Simulation summary

formula, space group, system, measured, functional, remark, result
Ag1 In1 Ti1, -, "slab model of the (11-20) surface, about 9 Å thick", -, r²SCAN, -, calculated band gap 0.00 eV
Y4Ga2O, P21/m, -, -, r²SCAN, -, mean distance from Ga to its 8 nearest neighbours 3.140 Å
rhombohedral Pt1 U1, "R-3m, No. 166", "(11-20) face, 8.5 Å film", "bulk Pt1 U1 (phase not stated): band gap 0 eV (a metal, no gap)", LDA, -, calculated band gap 0.00 eV
monoclinic Al3 Ru8 Ti5, "P2/m, No. 10", "point defect Ru_Ti⁰ (next to 1 Al, 8 Ru and 5 Ti), 32-atom cell", -, r²SCAN, -, mean outward shift of the defect site's first shell of neighbours -0.001 Å; largest shift of a host atom 0.040 Å
monoclinic O6 Sn5, "P2₁/c, No. 14", "point defect F_O (site 2 of 3), 1 in 24", -, HSE06, "doubtful: the moment doesn't fit the electron count, so bands are partly filled on this k-mesh", calculated widest gap near the Fermi level 1.136 eV; calculated gap between filled and empty levels 0.000 eV; net spin moment of the cell 0.500 μB; largest spin moment on one atom 0.040 μB
CdHg4SSe4, I-4m2, -, -, PET-OMat-S (machine-learned potential), -, bulk modulus 43 GPa
Se8 V3 W1, -, "point defect v_Se⁰ (site 3 of 4) in a sheet, 36-atom cell, from the pure elements", -, PBEsol, -, formation energy 2.43 eV
tetragonal Sb1 Ti3, "I4/mmm, No. 139", "point defect Si_Sb, 1 in 9", -, r²SCAN, -, lattice constant a 4.043 Å; lattice constant c 8.629 Å; mean distance from the doped site to its 12 nearest neighbours 2.825 Å; change in volume per atom -1.278 %